CuPdO2 (space group Pmmm) by DFT (r2SCAN) -> nearest neighbours (Cu–O) 1.94 Å, nearest neighbours (Pd–O) 2.03 Å
CaZr5N6 (space group C2/m) by DFT (r2SCAN) -> nearest neighbours (Zr–N) 2.26 Å, nearest neighbours (Ca–N) 2.36 Å
yttrium iron germanide (YFe₆Ge₆) (space group Immm, no. 71) by DFT (r2SCAN) -> nearest neighbours (Fe–Ge) 2.49 Å, nearest neighbours (Ge–Ge) 2.50 Å, nearest neighbours (Y–Ge) 2.84 Å
Nb₂PTe₂ (space group R3̄m, no. 166) by r2SCAN+rVV10 -> nearest neighbours (Nb–P) 2.46 Å, nearest neighbours (Nb–Te) 2.87 Å
SrGe₂O₅ (space group C2/c, no. 15) by DFT (r2SCAN) -> nearest neighbours (Ge–O) 1.76 Å, nearest neighbours (Sr–O) 2.45 Å
potassium aluminum vanadium fluoride (KAlVF₆) (space group Imma, no. 74) by r2SCAN+U -> nearest neighbours (Al–F) 1.79 Å, nearest neighbours (V–F) 2.06 Å, nearest neighbours (K–F) 2.72 Å
scandium gallium silicide (Sc₆GaSi₂) (space group Immm, no. 71) by DFT (r2SCAN) -> nearest neighbours (Si–Si) 2.35 Å, nearest neighbours (Sc–Si) 2.65 Å, nearest neighbours (Sc–Ga) 2.89 Å
CaNi₂V₂O₁₈P₄ (space group Pmc2₁, no. 26) by r2SCAN+U -> nearest neighbours (P–O) 1.50 Å, nearest neighbours (V–O) 1.66 Å, nearest neighbours (Ni–O) 1.94 Å, nearest neighbours (Ca–O) 2.25 Å
calcium iridium phosphide (CaIr₅P₂) (space group Immm, no. 71) by DFT (r2SCAN) -> nearest neighbours (Ir–P) 2.24 Å, nearest neighbours (Ca–P) 3.06 Å
C₁₅H₁₆N₂ (space group P1̄, no. 2) by r2SCAN+rVV10 -> nearest neighbours (H–N) 1.03 Å, nearest neighbours (C–H) 1.08 Å, nearest neighbours (C–N) 1.29 Å, nearest neighbours (C–C) 1.39 Å
intermetallic Sr₂Zn₃Ga (space group Fmmm, no. 69) by DFT (r2SCAN) -> nearest neighbours (Zn–Ga) 2.54 Å, nearest neighbours (Sr–Zn) 3.34 Å
lanthanum copper oxide (La₄Cu₂O) (space group I4/mmm, no. 139) by DFT (r2SCAN) -> nearest neighbours (La–O) 2.50 Å, nearest neighbours (La–Cu) 2.75 Å